First-principles data

[PBE+D3(BJ)] ordered AlTe0.5Se0.5 [Cm, #8] (remark: doubtful): electron effective mass m* = 0.38 m₀
[PBEsol] In5ScN6 [Cm, #8]: electron effective mass m* = 0.06 m₀
[PBEsol] ordered LiTa0.5Nb0.5O3 [C2/m, #12], +2.4% uniaxial strain along [100] (remark: doubtful): electron effective mass m* = 4.00 m₀
[r2SCAN+rVV10] Pb2BiNbO6 [Pmm2], at 6 GPa: electron effective mass m* = 0.46 m₀
[PBEsol] GeSi11 [C2, #5] (remark: doubtful): electron effective mass m* = 0.26 m₀
[PBEsol] ordered Mg0.2Zn0.8S0.6Se0.4 [R3m, #160], -1.6% biaxial strain in the (0001) plane: electron effective mass m* = 0.15 m₀
[vdW-DF-cx] SnGe2O6 [C2, #5], on the lattice of SnSi2O6: electron effective mass m* = 0.45 m₀
[PBEsol] Al5GaN6 [P4/mmm, #123]: electron effective mass m* = 0.50 m₀
[PBE] SrSnF4 [P21] (remark: doubtful): electron effective mass m* = 1.01 m₀
[PBE] Hf2ZrTiO8 [Pmm2] (remark: doubtful: the differences between the cells may be largely numerical noise or rounding): electron effective mass m* = 1.30 m₀
[PBEsol] YTaO4 [P-4m2, #115] (remark: doubtful): electron effective mass m* = 0.65 m₀
[r2SCAN+D3(BJ)] ordered WS0.75SeTe0.25 [Cm, #8], -1.6% uniaxial strain along [010] (remark: doubtful): electron effective mass m* = 0.51 m₀
[RPBE] ScBiAl2O6 [R3, #146], +1.6% uniaxial strain along [1-100]: electron effective mass m* = 0.65 m₀
[PBE+D3] ordered Ca0.5Sr0.5SnO3 [I-42m, #121]: electron effective mass m* = 0.28 m₀
[PBE+D3(BJ)] ordered Mg0.5Zn0.5S0.25Te0.75 [Pm, #6], +0.8% biaxial strain in the (001) plane: electron effective mass m* = 0.12 m₀
[LAK] Ta3VO10 [Pm] (remark: doubtful): electron effective mass m* = 2.93 m₀
[PBE] brookite TiO2 [Pbca], +0.5% biaxial strain in the (001) plane: electron effective mass m* = 1.57 m₀ [lab value: unstrained TiO2 (anatase, I41/amd): electron mass 1 m_e (approximate)]
[LDA] ordered KSnAs0.5Sb0.5 [P3m1, #156], +2% uniaxial strain along [1-100] (remark: doubtful: the gap is so narrow that the bands may be inverted): electron effective mass m* = 0.24 m₀
[r2SCAN] YScAlInN4 [Cm, #8]: electron effective mass m* = 0.46 m₀
[PBE] BaCdOSe [Pm], on the lattice of BaHgOSe: electron effective mass m* = 0.26 m₀
[PBEsol] BaPbTi2O6 [Pm, #6]: electron effective mass m* = 0.81 m₀
[RPBE] ordered GeS0.5Se0.25Te0.25 [Cm, #8], -1.5% uniaxial strain along [001] (remark: doubtful: it relaxed to a cell whose proportions differ from the given one's by over 8%): electron effective mass m* = 0.23 m₀
[RPBE] LiSrGaP2 [I-4m2, #119]: electron effective mass m* = 0.15 m₀
[GLLB-SC] ScNbO4 [P-4m2, #115], at 2 GPa (remark: doubtful): electron effective mass m* = 0.94 m₀
[PBEsol] AlN [P63/mmc]: electron effective mass m* = 0.44 m₀
[PBE+D3] In3GaSe4 [P3m1]: electron effective mass m* = 0.08 m₀
[r2SCAN] MgCr2O4 [I4_1/amd, #141], +3% biaxial strain in the (001) plane, other dimensions held: electron effective mass m* = 0.90 m₀
[r2SCAN] CsCdBr3 [P6_3/mmc, #194]: electron effective mass m* = 0.36 m₀
[PBEsol] scheelite SrWO4, -1.5% biaxial strain in the (001) plane: electron effective mass m* = 3.15 m₀
[PBE] ordered Sc0.75In0.25N [C2/m, #12], +0.75% uniaxial strain along [001]: electron effective mass m* = 0.41 m₀
[PBE] LuNbO4 [Cmmm, #65]: electron effective mass m* = 0.89 m₀
[PBEsol] Sr2ZnWO6 [P2_1/c, #14], -0.75% uniaxial strain along [010] (remark: doubtful): electron effective mass m* = 1.88 m₀